Relaxed structures from a DFT study of SiClOCH3 adsorbed on Si-terminated HfSi(210) (axes b < c < a)

They can include metastable forms and reference structures, such as a clean host or a free molecule. Learned potentials proposed many of the starting structures, and made any amorphous part.

A slab (CClH3Hf24OSi25), relaxed in rev-vdW-DF2 with the first 20 atoms held:
55
Lattice="11.48 0 0 -4.7718 9.3161 0 0 0 22.5" pbc="T T F"
Si 0.788 1.233 6
Si 4.815 4.577 6
Si -1.598 5.891 6
Si 2.429 9.235 6
Hf 9.566 1.217 6.156
Hf 3.223 2.393 6.156
Hf 7.18 5.875 6.156
Hf 0.837 7.051 6.156
Hf 6.514 2.595 6.669
Hf 0.172 3.771 6.669
Hf 4.129 7.253 6.669
Hf -2.214 8.428 6.669
Si 4.923 0.411 6.825
Si 8.95 3.754 6.825
Si 2.537 5.069 6.825
Si 6.564 8.412 6.825
Si 2.329 3.303 8.543
Si 7.395 4.618 8.543
Si -0.057 7.961 8.543
Si 5.009 9.276 8.543
Hf 2.301 9.281 8.739
Hf 0.738 1.104 8.766
Hf 4.684 4.619 8.754
Hf -1.645 5.769 8.757
Hf 4.031 1.339 9.246
Hf 1.646 5.997 9.236
Hf 6.804 7.132 9.239
Hf 9.17 2.477 9.262
Si 0.071 3.759 9.347
Si 6.449 2.527 9.383
Si 4.071 7.19 9.354
Si -2.308 8.421 9.355
Hf 2.239 3.356 11.182
Hf 7.343 4.57 11.176
Hf -0.145 8.011 11.175
Hf 5.011 9.163 11.225
Si -0.136 2.1 11.336
Si -2.528 6.746 11.336
Si 2.554 7.989 11.262
Si 4.943 3.33 11.351
Hf 1.585 0.093 11.637
Hf -0.758 4.787 11.619
Hf 4.366 5.912 11.627
Hf 6.72 1.252 11.779
Si 9.051 2.689 12.03
Si 3.968 1.2 12.064
Si 1.628 5.883 12.062
Si 6.679 7.186 12.063
Si 9.074 0.733 13.579
O 7.315 0.825 13.857
H 2.127 8.254 14.662
H 5.591 0.166 14.782
C 1.9 9.314 14.857
Cl 9.793 1.417 15.438
H 7.04 0.293 15.849

A slab (CClH3Hf24OSi25), relaxed in rev-vdW-DF2 with the first 20 atoms held:
55
Lattice="11.48 0 0 -4.7718 9.3161 0 0 0 22.5" pbc="T T F"
Si 0.788 1.233 6
Si 4.815 4.577 6
Si -1.598 5.891 6
Si 2.429 9.235 6
Hf 9.566 1.217 6.156
Hf 3.223 2.393 6.156
Hf 7.18 5.875 6.156
Hf 0.837 7.051 6.156
Hf 6.514 2.595 6.669
Hf 0.172 3.771 6.669
Hf 4.129 7.253 6.669
Hf -2.214 8.428 6.669
Si 4.923 0.411 6.825
Si 8.95 3.754 6.825
Si 2.537 5.069 6.825
Si 6.564 8.412 6.825
Si 2.329 3.303 8.543
Si 7.395 4.618 8.543
Si -0.057 7.961 8.543
Si 5.009 9.276 8.543
Hf 0.738 1.11 8.756
Hf 4.691 4.606 8.768
Hf -1.651 5.773 8.751
Hf 2.306 9.283 8.754
Hf 9.174 2.486 9.239
Hf 1.635 5.987 9.205
Hf 6.796 7.133 9.244
Hf 4.035 1.346 9.253
Si 0.068 3.76 9.339
Si -2.314 8.424 9.346
Si 6.457 2.525 9.413
Si 4.078 7.166 9.39
Hf 2.244 3.363 11.179
Hf 7.36 4.555 11.196
Hf -0.166 8.008 11.169
Si 2.521 7.957 11.183
Hf 4.997 9.202 11.197
Si -0.139 2.106 11.335
Si -2.533 6.748 11.333
Si 4.956 3.339 11.394
Hf 1.591 0.098 11.627
Hf -0.808 4.756 11.607
Hf 6.754 1.194 11.803
Hf 4.337 5.939 11.772
Si 9.045 2.602 12.006
Si 1.549 5.877 11.999
Si 6.692 7.2 12.047
Si 3.971 1.209 12.073
Si 3.926 8.796 13.464
O 7.186 0.245 13.887
Cl 3.78 6.72 14.365
H 0.939 8.25 14.582
C 1.479 9.15 14.913
H 5.543 0.657 15.068
H 2.029 8.94 15.841

A slab (CClH3Hf24OSi25), relaxed in rev-vdW-DF2 with the first 20 atoms held:
55
Lattice="11.48 0 0 -4.7718 9.3161 0 0 0 22.5" pbc="T T F"
Si 0.788 1.233 6
Si 4.815 4.577 6
Si -1.598 5.891 6
Si 2.429 9.235 6
Hf 9.566 1.217 6.156
Hf 3.223 2.393 6.156
Hf 7.18 5.875 6.156
Hf 0.837 7.051 6.156
Hf 6.514 2.595 6.669
Hf 0.172 3.771 6.669
Hf 4.129 7.253 6.669
Hf -2.214 8.428 6.669
Si 4.923 0.411 6.825
Si 8.95 3.754 6.825
Si 2.537 5.069 6.825
Si 6.564 8.412 6.825
Si 2.329 3.303 8.543
Si 7.395 4.618 8.543
Si -0.057 7.961 8.543
Si 5.009 9.276 8.543
Hf 2.298 9.28 8.742
Hf 0.739 1.108 8.763
Hf 4.685 4.616 8.756
Hf -1.648 5.766 8.757
Hf 4.037 1.336 9.247
Hf 1.644 5.995 9.234
Hf 9.173 2.482 9.253
Si 0.074 3.76 9.345
Hf 6.788 7.144 9.253
Si 6.457 2.527 9.385
Si 4.064 7.187 9.35
Si -2.317 8.418 9.354
Hf 2.232 3.374 11.172
Hf 7.376 4.534 11.193
Hf -0.167 7.98 11.219
Hf 4.993 9.189 11.185
Si -0.14 2.082 11.343
Si 4.97 3.353 11.335
Si -2.552 6.726 11.348
Si 2.572 7.971 11.266
Hf 1.569 0.07 11.641
Hf -0.786 4.748 11.626
Hf 4.345 5.908 11.623
Hf 6.755 1.245 11.769
Si 3.902 1.297 11.999
Si 1.621 5.848 12.048
Si 9.062 2.559 12.062
Si 6.644 7.194 12.076
Si 0.142 9.051 13.571
O 6.422 0.63 13.862
H 8.227 0.944 14.809
H 2.921 8.544 14.755
C 7.366 0.27 14.898
Cl -0.795 9.312 15.445
H 6.882 0.388 15.876

A slab (CClH3Hf24OSi25), relaxed in rev-vdW-DF2 with the first 20 atoms held:
55
Lattice="11.48 0 0 -4.7718 9.3161 0 0 0 22.5" pbc="T T F"
Si 0.788 1.233 6
Si 4.815 4.577 6
Si -1.598 5.891 6
Si 2.429 9.235 6
Hf 9.566 1.217 6.156
Hf 3.223 2.393 6.156
Hf 7.18 5.875 6.156
Hf 0.837 7.051 6.156
Hf 6.514 2.595 6.669
Hf 0.172 3.771 6.669
Hf 4.129 7.253 6.669
Hf -2.214 8.428 6.669
Si 4.923 0.411 6.825
Si 8.95 3.754 6.825
Si 2.537 5.069 6.825
Si 6.564 8.412 6.825
Si 2.329 3.303 8.543
Si 7.395 4.618 8.543
Si -0.057 7.961 8.543
Si 5.009 9.276 8.543
Hf -1.65 5.772 8.75
Hf 0.738 1.111 8.754
Hf 4.691 4.604 8.763
Hf 2.308 9.285 8.754
Hf 9.173 2.486 9.242
Hf 1.633 5.986 9.205
Hf 6.795 7.134 9.24
Hf 4.034 1.347 9.252
Si 0.067 3.759 9.338
Si -2.315 8.424 9.344
Si 6.457 2.525 9.417
Si 4.075 7.167 9.392
Hf 2.241 3.366 11.177
Hf 7.363 4.554 11.199
Hf -0.17 8.014 11.174
Si 2.512 7.969 11.18
Hf 4.992 9.197 11.2
Si -0.145 2.104 11.33
Si -2.527 6.748 11.329
Si 4.953 3.346 11.394
Hf 1.589 0.099 11.624
Hf -0.813 4.752 11.605
Hf 6.75 1.198 11.799
Hf 4.322 5.949 11.79
Si 9.042 2.588 12.024
Si 1.544 5.878 11.998
Si 6.7 7.195 12.033
Si 3.96 1.222 12.068
Si 4.095 8.516 13.491
O 3.95 6.828 13.895
Cl 6.926 0.135 14.295
H 2.246 6.218 14.939
C 3.338 6.254 15.071
H 3.732 5.237 15.192
H 3.598 6.864 15.948

A slab (CClH3Hf24OSi25), relaxed in rev-vdW-DF2 with the first 20 atoms held:
55
Lattice="11.48 0 0 -4.7718 9.3161 0 0 0 22.5" pbc="T T F"
Si 0.788 1.233 6
Si 4.815 4.577 6
Si -1.598 5.891 6
Si 2.429 9.235 6
Hf 9.566 1.217 6.156
Hf 3.223 2.393 6.156
Hf 7.18 5.875 6.156
Hf 0.837 7.051 6.156
Hf 6.514 2.595 6.669
Hf 0.172 3.771 6.669
Hf 4.129 7.253 6.669
Hf -2.214 8.428 6.669
Si 4.923 0.411 6.825
Si 8.95 3.754 6.825
Si 2.537 5.069 6.825
Si 6.564 8.412 6.825
Si 2.329 3.303 8.543
Si 7.395 4.618 8.543
Si -0.057 7.961 8.543
Si 5.009 9.276 8.543
Hf 2.304 9.268 8.748
Hf 0.747 1.103 8.753
Hf 4.682 4.612 8.758
Hf -1.645 5.762 8.767
Hf 9.184 2.488 9.242
Hf 1.639 6.009 9.232
Hf 6.794 7.144 9.248
Hf 4.022 1.337 9.253
Si 6.453 2.521 9.347
Si 0.085 3.759 9.355
Si 4.069 7.18 9.361
Si -2.31 8.414 9.386
Hf 2.237 3.358 11.217
Hf 7.387 4.516 11.186
Hf -0.127 7.946 11.171
Hf 5.001 9.178 11.183
Si -0.143 2.063 11.287
Si 4.981 3.307 11.321
Si 2.58 7.973 11.335
Si -2.533 6.727 11.358
Hf 6.8 1.244 11.606
Hf -0.786 4.747 11.636
Hf 4.357 5.884 11.634
Hf 1.596 0.075 11.78
Si 4.121 1.113 12.023
Si 9.08 2.538 12.069
Si 1.605 5.876 12.056
Si 6.647 7.173 12.055
Si 2.703 2.466 13.609
Cl 1.483 0.597 14.317
O 3.595 2.719 14.966
H 5.15 1.337 15.104
C 4.369 1.797 15.734
H 3.731 1.003 16.151
H 4.84 2.358 16.551
